First-principles data

HfTi2Nb2C4As (P6_3/mmc), rich: C; DFT-PBEsol; surface energy of the most stable facet and termination in the C-rich limit 1.14 J/m^2; C-rich-limit work function ϕ of the energetically favoured termination of the easiest-to-form face 5.39 eV
LaAc4Mg2AlSi2N10 (P2_1/m); r2SCAN+rVV10; total magnetic moment per atom 0.00 μB/atom
Rb3(SH)2(SeH) (P2_1/c); DFT-HSE06; calculated bandgap 4.07 eV
Zn3BeTe4 (Pmn21); r2SCAN+rVV10; calculated smallest direct band-gap energy E_g,dir 2.16 eV
BaCu4Se3 (Cmcm); DFT-HSE06; calculated bandgap 0.69 eV
BaHf8C4O8 (P-3m1); DFT-r2SCAN; G-modulus 59 GPa; E 148 GPa
Tl2Ge2S3 (R-3m); vdW-DF3-opt2; total magnetic moment per atom 0.00 μB/atom
RhPt2 (I4/mmm); r2SCAN+rVV10; total magnetic moment per atom 0.65 μB/atom
trisodium antimonate (P2/c); DFT-PBEsol; bulk modulus 71 GPa
LiSb(PO4)2 (C2/m); DFT-r2SCAN; V/N 12.6 Å³ per atom
NaInTe(010) slab (Cmcm); DFT-r2SCAN; E_vac − E_VBM 3.03 eV
HfZrC2 (Fd-3m), (100) surface; DFT-r2SCAN; E_vac − E_F 4.07 eV